According to HSE, hexagonal AuMn5 (P-62m, No. 189) has a theoretical bandgap energy of 0.00 eV.
According to B3PW91, La3LuSc2O9 (P3m1) (-3% biaxial strain in the (0001) plane, other dimensions held) has a theoretical bandgap energy of 4.81 eV.
According to HSE, rhombohedral AuBi2K5 (R-3m, No. 166) has a theoretical bandgap energy of 0.78 eV.
According to r²SCAN, orthorhombic CoSi2Y (Cmcm, No. 63) has a theoretical bandgap energy of 0.00 eV.